DFT results

- NaAlS2 in R-3m, compare: structure: PBEsol against the same structure energy in PBEsol above the lower structure in its try's report -15 meV per atom
- Sr2LuSbO6 in Fm-3m, No. 225, compare: structure: PBEsol against the same structure energy in PBEsol above the lower structure in its try's report 45 meV per atom
- beryllium aluminium oxide in Fd-3m, No. 227, compare: structure: PBEsol against the same structure energy in PBEsol above the lower structure in its try's report 51 meV per atom
- HfIrSi in P-62m, No. 189, compare: structure: PBEsol against the same structure energy in PBEsol above the lower structure in its try's report 32 meV per atom
- KAl(SO4)2 in P-3m1, compare: structure: PBEsol against the same structure energy in PBEsol above the lower structure in its try's report 34 meV per atom
- iron(III) borate in Pnma, No. 62, compare: structure: PBEsol against the same structure energy in PBEsol above the lower structure in its try's report 30 meV per atom
- spinel manganese(IV) oxide, compare: structure: PBEsol against the same structure energy in PBEsol above the lower structure in its try's report 91 meV per atom
- rutile niobium(IV) oxide in P42/mnm, No. 136, compare: structure: PBEsol against the same structure energy in PBEsol above the lower structure in its try's report 31 meV per atom
- ZrOS in R-3m, compare: structure: PBEsol against the same structure energy in PBEsol above the lower structure in its try's report 74 meV per atom
- half-Heusler TiNiSi, compare: structure: PBEsol against the same structure energy in PBEsol above the lower structure in its try's report 94 meV per atom
- LiOH·H2O in P2, No. 3, compare: structure: PBEsol against the same structure energy in PBEsol above the lower structure in its try's report 110 meV per atom
- α-NaOH in Cmcm, compare: structure: PBEsol against the same structure energy in PBEsol above the lower structure in its try's report 2 meV per atom